Simulation summary

According to DFT (PBEsol), the TaVC(11-20) surface (P3m1) (6.0 Å thick film) has a surface energy of 3.72 J/m2.